Calculated properties

| formula | symmetry | case | method | CTE anisotropy Δα (max − min over a, b and c) between 300 K and 1800 K, from MD using a universal MLIP [10⁻⁶/K] |
|---|---|---|---|---|
| Hf₂ScSb | Cmcm | temperature: 1800 | PET-MAD | 1.1 |